HSE06 predicts that H on O's site in a stack of amorphous Al2O3 between W(110) electrodes with 6.2 more O per nm² (1.5 Å from the electrode's outer plane at interface 1, at a site bonded to 1 Al + 3 W, 8.8×10¹³ per cm²) (remark: one site in one model; the defect moves or rebonds away from this site; unstable Bader basins) has a number of Bader electrons that the electrode gains from the defect of 0.63 and a Bader charge of the H atom of -0.60 e.

LAK gives interstitial F in a stack of amorphous SiO2 between Ru(0001) electrodes with 1.1 more O per nm² (8.2 Å from the electrode's outer plane at interface 1, in the amorphous SiO2, 10.5×10¹³ per cm²) (remark: one site in one model; includes another atom's leaving its site) a number of Bader electrons that the electrode gains from the defect of -0.37 and a Bader charge of the F atom of -0.88 e.

PBEsol gives O_i in an m-HfO₂(001) stack with TiN(111) electrodes on both sides (1.3 Å from the outermost electrode layer at interface 2, areal density 6.3×10¹³ cm⁻²) (remark: one site in one model) a number of Bader electrons that the electrode gains from the defect of -0.70 and a Bader charge of the O atom of -1.37 e.

LAK gives an interstitial O atom in a stack of amorphous SiO₂ between two W(110) electrodes, with 1.8 excess O atoms per nm² (1.2 Å from the outermost electrode layer at interface 1, areal density 8.8×10¹³ cm⁻²) (remark: one site in one model; unstable Bader basins) a number of Bader electrons that the electrode gains from the defect of -1.13 and a Bader charge of the O atom of -1.21 e.

LAK predicts that an O vacancy in an m-ZrO₂(010) stack contacted on both sides by TiN(001) electrodes (in m-ZrO₂, 4.6 Å from the outermost atomic plane of the electrode at interface 1, coordinated by 3 Zr, 9.2×10¹³ cm⁻²) (remark: one site in one model; includes another atom's leaving its site) has a number of Bader electrons that the electrode gains from the defect of 0.45.

HSE06 predicts that an O vacancy in a stack of orthorhombic Hf0.5Zr0.5O2 between W(001) electrodes (2.0 Å from the terminating plane of the electrode at interface 1, local bonding 2 Hf + 1 W, density per area 7.5×10¹³ cm⁻²) (remark: one site in one model) has a number of Bader electrons that the electrode gains from the defect of 0.81.

PBEsol predicts that O interstitial in a stack of monoclinic HfO₂(001) between two Ti₃AlC(001) electrodes (2.1 Å from the outermost electrode layer at interface 2, areal density 7.5×10¹³ cm⁻²) (remark: one site in one model) has a number of Bader electrons that the electrode gains from the defect of -0.46 and a Bader charge of the O atom of -1.31 e.

LAK gives O vacancy in amorphous SiO₂ stack with TiN(001) electrodes and 1.7 extra O per nm² (distance to the outermost electrode plane 3.8 Å, interface 2, in am-SiO₂, coordination 2 Si, sheet density 8.6×10¹³ cm⁻²) (remark: one site in one model) a number of Bader electrons that the electrode gains from the defect of 0.03.

LAK predicts that F substituting for O in a stack of orthorhombic Hf₀.₅Zr₀.₅O₂ sandwiched between TiN(111) electrodes (1.1 Å from the terminating plane of the electrode at interface 1, local bonding 3 Ti + 1 Zr, density per area 6.3×10¹³ cm⁻²) (remark: one site in one model; includes another atom's leaving its site) has a number of Bader electrons that the electrode gains from the defect of 1.17 and a Bader charge of the F atom of -0.85 e.

PBEsol predicts that N substituting for O in a W(110)/monoclinic HfO₂(010)/W(110) stack (1.5 Å from the terminating plane of the electrode at interface 1, local bonding 1 Hf + 2 W, density per area 9.4×10¹³ cm⁻²) (remark: one site in one model; the defect moves or rebonds away from this site) has a number of Bader electrons that the electrode gains from the defect of -0.34 and a Bader charge of the N atom of -1.61 e.

LAK predicts that Cl substituting for O in a Pt(111)/monoclinic HfO₂(010)/Pt(111) stack (2.1 Å from the terminating plane of the electrode at interface 1, local bonding 2 Hf + 1 Pt, density per area 9.4×10¹³ cm⁻²) (remark: one site in one model; run without spin) has a number of Bader electrons that the electrode gains from the defect of 0.38 and a Bader charge of the Cl atom of -0.66 e.

PBEsol gives an O vacancy in a stack of amorphous HfO2 and amorphous SiO2 between TiN(001) electrodes with 1.7 more O per nm² (site 2.1 Å from the electrode's outer plane (interface 1, amorphous HfO₂), 2 Hf + 1 Ti neighbours, 8.6×10¹³ /cm²) (remark: one site in one model; the defect moves or rebonds away from this site) a number of Bader electrons that the electrode gains from the defect of 1.14.

r2SCAN predicts that Cl-substituted O site in an a-HfO₂ stack with TaN(001) electrodes on both sides and 4.8 more O per square nanometre (2.0 Å from the terminating plane of the electrode at interface 1, local bonding 2 Hf + 1 Ta, density per area 8.0×10¹³ cm⁻²) (remark: one site in one model) has a number of Bader electrons that the electrode gains from the defect of 0.41, a length of the Cl atom's shortest bond, to Ta of 2.39 Å and a Bader charge of the Cl atom of -0.73 e.

PBEsol gives V_O defect in a stack of a-SiO₂ sandwiched between Pt(111) electrodes (1.7 Å from the terminating plane of the electrode at interface 2, local bonding 2 Pt + 1 Si, density per area 9.9×10¹³ cm⁻²) (remark: one site in one model) a number of Bader electrons that the electrode gains from the defect of 0.91.

LAK predicts that V_O defect in a stack of a-Al₂O₃ sandwiched between Pt(111) electrodes (distance to the outermost electrode plane 3.2 Å, interface 1, in am-Al₂O₃, coordination 3 Al, sheet density 9.9×10¹³ cm⁻²) (remark: one site in one model; the defect moves or rebonds away from this site; run without spin) has a number of Bader electrons that the electrode gains from the defect of 1.29.

LAK gives interstitial H in the stack Mo(110)/amorphous SiO₂/Mo(110), with 1.8 additional O/nm² (1.0 Å from the outermost electrode layer at interface 1, areal density 8.9×10¹³ cm⁻²) (remark: one site in one model) a number of Bader electrons that the electrode gains from the defect of -0.50 and a Bader charge of the H atom of -0.52 e.

HSE06 gives interstitial F in a stack of monoclinic HfO2(001) between TaC(001) electrodes (2.3 Å from the electrode's outer plane at interface 1, 7.5×10¹³ per cm²) (remark: one site in one model) a number of Bader electrons that the electrode gains from the defect of -0.48 and a Bader charge of the F atom of -0.83 e.

PBEsol predicts that N_O in the Mo(110)/a-Al₂O₃/Mo(110) stack with 6.2 excess O per nm² (1.0 Å from the terminating plane of the electrode at interface 1, local bonding 1 Al + 3 Mo, density per area 8.9×10¹³ cm⁻²) (remark: one site in one model; the defect moves or rebonds away from this site) has a number of Bader electrons that the electrode gains from the defect of -0.14 and a Bader charge of the N atom of -1.55 e.

LAK predicts that interstitial O in a stack with an a-Al₂O₃ dielectric, TiN(001) top and bottom electrodes and 5.2 extra O per nm² (1.7 Å from the outermost electrode layer at interface 1, areal density 8.6×10¹³ cm⁻²) (remark: one site in one model; the defect moves or rebonds away from this site; includes another atom's leaving its site) has a number of Bader electrons that the electrode gains from the defect of -1.55 and a Bader charge of the O atom of -1.32 e.

r2SCAN predicts that O vacancy in amorphous Ta₂O₅ stack with TiN(001) electrodes and 5.2 extra O per nm² (2.0 Å from the terminating plane of the electrode at interface 1, local bonding 1 Ta + 1 Ti, density per area 8.6×10¹³ cm⁻²) (remark: one site in one model) has a number of Bader electrons that the electrode gains from the defect of 0.78 and a shortest distance across the vacancy, Ti-Ta of 4.42 Å.

LAK gives Cl on O's site in a stack of amorphous HfO2 between Ru(0001) electrodes (1.9 Å from the electrode's outer plane at interface 1, at a site bonded to 3 Hf + 1 Ru, 10.5×10¹³ per cm²) (remark: one site in one model; includes another atom's leaving its site) a number of Bader electrons that the electrode gains from the defect of 0.43 and a Bader charge of the Cl atom of -0.67 e.

HSE06 predicts that Cl on O's site in a stack of amorphous Al2O3 between Ru(0001) electrodes (2.0 Å from the electrode's outer plane at interface 1, at a site bonded to 2 Al + 1 Ru, 10.5×10¹³ per cm²) (remark: one site in one model; the defect moves or rebonds away from this site; run without spin) has a number of Bader electrons that the electrode gains from the defect of 0.70 and a Bader charge of the Cl atom of -0.53 e.